First-principles data

Ta2Nb3C4 (space group C2/m) | DFT-PBEsol | formation energy: -0.66 eV/atom
Bi$_2$Ba$_4$O (space group No. 107) | r2SCAN+rVV10 | formation energy: -1.73 eV/atom
MgZnSi2As4 (space group I-4), Ge on As's site | the study of a defect (r2SCAN, against HSE06's band edges) | defect's formation energy in mid-gap, under the growth that favours it: 1.06 eV
Al2Hf5N3 (space group R-3m), compare: mixture | DFT (LDA) | volume in LDA: 14.24 Å³ per atom | formation energy in LDA: -1.441 eV per atom
AlNi$_6$Mn (space group No. 123) | DFT-r2SCAN | bulk modulus: 193 GPa
AlSr$_3$As$_3$ (space group No. 64) | DD-r2SCANH with spin-orbit coupling | computed band gap: 1.84 eV
wurtzite GaN (space group P63mc) | the study of doping limits (r2SCAN+rVV10, against HSE06's band edges) | p-type doping limit above the valence-band top: 0.03 eV | n-type doping limit below the conduction-band bottom: -1.21 eV
chalcopyrite cadmium silicon diarsenide (space group No. 122), (110) surface plane | HSE06, as a correction to r2SCAN+rVV10 | ionisation energy by HSE06: 5.31 eV | electron affinity by HSE06: 3.99 eV [observed: CdSiAs2 (chalcopyrite, I-42d): electron affinity 3.85 eV]
6H-IrSrO$_3$ (space group No. 15) | DFT-PBEsol | magnetic moment: 0.00 μB/atom
Ca$_2$SbH (space group No. 129) | r2SCAN+rVV10 | formation energy: -1.07 eV/atom
yttrium digermanate (space group No. 12) | DFT-r2SCAN | density: 4.64 g/cm³ | energy above competing phases: 32 meV/atom | cohesive energy: 6.06 eV/atom
GaSe$_2$ (space group No. 2) | r2SCAN+D4 | magnetic moment: 0.00 μB/atom
Hf$_3$Te$_2$ (space group No. 164) | r2SCAN+rVV10 | magnetic moment: 0.00 μB/atom
SnCd$_2$Pm (space group No. 123), (112) surface plane | DFT-r2SCAN | surface energy: 0.88 J/m2
stannite InZn$_2$CuS$_4$ (space group No. 121), Mn$_{In}$ defect | r2SCAN, against HSE06's band edges | defect's acceptor level, above the valence-band top: 0.86 eV | defect's deepest level, from the nearer band edge: 0.86 eV | peak of the defect's emission: 1.06 eV | defect's classical barrier to capture: 2.38 eV
HgCu$_2$GeTeSe$_3$ (space group No. 8) | DFT-r2SCAN | formation energy: -0.25 eV/atom
ordered MgSn$_{0.9375}$Ge$_{0.0625}$O$_3$ (space group No. 146) | r2SCANh | magnetic moment: 0.00 μB/atom
Sc$_4$SbTe$_3$ (space group No. 139) | r2SCAN+rVV10 | formation energy: -1.27 eV/atom
PdCs$_3$Br$_5$ (space group No. 127) | DFT-HSE06 | computed band gap: 2.89 eV
In$_2$ZnGeN$_4$ (space group No. 121) | DFT-r2SCAN | formation energy: -0.17 eV/atom
AuNi$_4$Sc (space group No. 216), (110) surface plane | DFT-r2SCAN | surface energy: 2.05 J/m2
AuCo$_8$Ge$_8$Te$_7$ (space group No. 1) | DFT-r2SCAN | bulk modulus: 108 GPa
Sr$_{16}$Ge$_{15}$NbO$_{48}$ (space group No. 225) | DFT-HSE06 | volume: 11.2 Å³/atom
Mg15Hf48SnN16 (space group Fmm2) | DFT-r2SCAN | bulk modulus: 125 GPa